DFT results

When the etch step (*O)SiF3 + HBr(g) → *OH + SiBrF3(g) (HBr breaking the last Si-O back bond; once the site has reacted with 2 HF) on α-cristobalite SiO$_2$(101) surface with 4.9 single silanols/nm² (1.63 nm² cell) is calculated with transition-state theory on HSE06-D3(BJ)//r2SCAN+rVV10 with a ωB97M-V cluster correction (remark: r2SCAN+rVV10 missed its lab check on barriers; a higher saddle may lie on the way; the saddle covers only a later part of the step), the log10 of the rate constant of crossing the barrier in s⁻¹ (from the adsorbed state, 25 °C) is -9.3 and the log10 of the rate constant of crossing the barrier in s⁻¹ (from the adsorbed state, 250 °C) is 0.3.